{"compound": "alumotantite (aluminum tantalate)", "method": "G0W0 from r2SCAN (with r2SCAN's spin-orbit coupling added)", "minimum vertical band gap from one-shot GW with spin-orbit coupling [eV]": 5.62, "calculated G₀W₀+SOC gap difference Eg(direct) − Eg(fundamental) [eV]": 0.13}
{"compound": "CdSe (cadmium selenide)", "space_group": "P63mc", "method": "G0W0 from r2SCAN (with r2SCAN's spin-orbit coupling added)", "minimum vertical band gap from one-shot GW with spin-orbit coupling [eV]": 1.57, "calculated G₀W₀+SOC gap difference Eg(direct) − Eg(fundamental) [eV]": 0.00}
{"compound": "ferruccite (sodium fluoroborate)", "space_group": "Cmcm", "method": "G0W0 from r2SCAN", "minimum vertical band gap from one-shot GW with spin-orbit coupling [eV]": 14.42, "calculated G₀W₀+SOC gap difference Eg(direct) − Eg(fundamental) [eV]": 0.28}
{"compound": "In2PbS4", "space_group": "Pnma", "method": "G0W0 from r2SCAN (with r2SCAN's spin-orbit coupling added)", "minimum vertical band gap from one-shot GW with spin-orbit coupling [eV]": 2.46, "calculated G₀W₀+SOC gap difference Eg(direct) − Eg(fundamental) [eV]": 0.29}
{"compound": "HgCs2Te", "space_group": "Fm-3m", "method": "G0W0 from r2SCAN (with r2SCAN's spin-orbit coupling added)", "minimum vertical band gap from one-shot GW with spin-orbit coupling [eV]": 2.94, "calculated G₀W₀+SOC gap difference Eg(direct) − Eg(fundamental) [eV]": 0.17}
{"compound": "Al4SbAs3", "space_group": "P-43m", "method": "G0W0 from r2SCAN (with r2SCAN's spin-orbit coupling added)", "minimum vertical band gap from one-shot GW with spin-orbit coupling [eV]": 1.57, "calculated G₀W₀+SOC gap difference Eg(direct) − Eg(fundamental) [eV]": 0.00}
{"compound": "CdMg2Se3", "space_group": "Cmc21", "method": "G0W0 from r2SCAN (with r2SCAN's spin-orbit coupling added)", "minimum vertical band gap from one-shot GW with spin-orbit coupling [eV]": 3.48, "calculated G₀W₀+SOC gap difference Eg(direct) − Eg(fundamental) [eV]": 0.00}
{"compound": "CaCdTi2O6", "space_group": "R3", "method": "G0W0 from r2SCAN (with r2SCAN's spin-orbit coupling added)", "minimum vertical band gap from one-shot GW with spin-orbit coupling [eV]": 5.50, "calculated G₀W₀+SOC gap difference Eg(direct) − Eg(fundamental) [eV]": 0.17}
{"compound": "Cs2SnTe4", "space_group": "Pnma", "method": "G0W0 from r2SCAN (with r2SCAN's spin-orbit coupling added)", "minimum vertical band gap from one-shot GW with spin-orbit coupling [eV]": 1.41, "calculated G₀W₀+SOC gap difference Eg(direct) − Eg(fundamental) [eV]": 0.05}
{"compound": "Sn2HgMgP4", "space_group": "I-4", "method": "G0W0 from r2SCAN (with r2SCAN's spin-orbit coupling added)", "minimum vertical band gap from one-shot GW with spin-orbit coupling [eV]": 1.36, "calculated G₀W₀+SOC gap difference Eg(direct) − Eg(fundamental) [eV]": 0.00}
{"compound": "Sb2TeS2", "space_group": "Pnma", "method": "G0W0 from r2SCAN (with r2SCAN's spin-orbit coupling added)", "minimum vertical band gap from one-shot GW with spin-orbit coupling [eV]": 1.04, "calculated G₀W₀+SOC gap difference Eg(direct) − Eg(fundamental) [eV]": 0.09}
{"compound": "ZnS (zinc sulphide)", "space_group": "P6222", "method": "G0W0 from r2SCAN (with r2SCAN's spin-orbit coupling added)", "minimum vertical band gap from one-shot GW with spin-orbit coupling [eV]": 3.18, "calculated G₀W₀+SOC gap difference Eg(direct) − Eg(fundamental) [eV]": 0.25}
{"compound": "AlGa3P4", "space_group": "I-42m", "method": "G0W0 from r2SCAN (with r2SCAN's spin-orbit coupling added)", "minimum vertical band gap from one-shot GW with spin-orbit coupling [eV]": 2.47, "calculated G₀W₀+SOC gap difference Eg(direct) − Eg(fundamental) [eV]": 0.04}
{"compound": "NaNbO3 (sodium niobate)", "space_group": "Pna21", "method": "G0W0 from r2SCAN (with r2SCAN's spin-orbit coupling added)", "minimum vertical band gap from one-shot GW with spin-orbit coupling [eV]": 4.13, "calculated G₀W₀+SOC gap difference Eg(direct) − Eg(fundamental) [eV]": 0.00}
{"compound": "Tl2HgSnTe4", "space_group": "I-42m", "method": "G0W0 from r2SCAN (with r2SCAN's spin-orbit coupling added)", "minimum vertical band gap from one-shot GW with spin-orbit coupling [eV]": 0.89, "calculated G₀W₀+SOC gap difference Eg(direct) − Eg(fundamental) [eV]": 0.34}
{"compound": "wolframite-type indium vanadate", "method": "G0W0 from r2SCAN (with r2SCAN's spin-orbit coupling added)", "minimum vertical band gap from one-shot GW with spin-orbit coupling [eV]": 2.96, "calculated G₀W₀+SOC gap difference Eg(direct) − Eg(fundamental) [eV]": 0.00}